Calculated properties

Calculations on IrSb3S6 (#11) with r2SCAN+rVV10 yield an E_form of -0.33 eV atom⁻¹.
With r²SCAN, we obtain for Zr2W4Al3C3 (#15) a mean Zr Bader volume of 14.2 Å^3, a mean W Bader volume of 18.8 Å^3, a mean Al Bader volume of 11.8 Å^3 and a mean C Bader volume of 10.2 Å^3.
Calculations on Sr6MgRu2O12 (#12) with r²SCAN yield a Ru 4d orbital occupancy per atom of 5.6, an occupied Ru 4d band center relative to the valence band maximum of -4.29 eV, an O 2p orbital occupancy per atom of 5.2 and an occupied O 2p band center relative to the valence band maximum of -2.32 eV.
Calculations on RbCeZn2Cl8 (#148) with HSE yield a calculated energy band gap of 4.86 eV.